DFT results

| formula | space group | system | theory | remark | result |
|---|---|---|---|---|---|
| YSc4GaN6 | P2/m | +3% uniaxial strain along [100] | SevenNet-l3i5 (machine-learned potential) | - | energy relative to the unstrained cell 9.155 meV/atom; uniaxial stress, positive in tension 8.056 GPa |
| Cu3Ag3Sn2Sb2 | Pm | - | r2SCAN-L | doubtful | density of states within about 0.2 eV of the Fermi level 0.410 states/eV per atom |
| W₂MnTe₄Se₂ | P3m1, No. 156 | - | DFT (LDA) | not the ground state; doubtful: it includes the strain energy of another functional's geometry | formation energy -0.1 eV per atom |
| PtAgCuAl | Pmmm, No. 47 | - | DFT-r2SCAN | - | volume 14 Å³ per atom |
| SnGe₂SeTe₂ | Cm, No. 8 | - | DFT-PBEsol | doubtful: the gap is so narrow that the bands may be crossed or inverted | calculated band gap 0.1 eV |
| MgCu2GeTe4 | Amm2 | - | HSEsol | - | calculated band gap 0.0 eV |
| InB₂N₃ | P6₃/m, No. 176 | at p = 1 GPa | optB88-vdW | - | calculated band gap 1.8 eV |
| RbV₂S₂O | P4/mmm, No. 123 | - | DFT-r2SCAN | - | volume 19 Å³ per atom |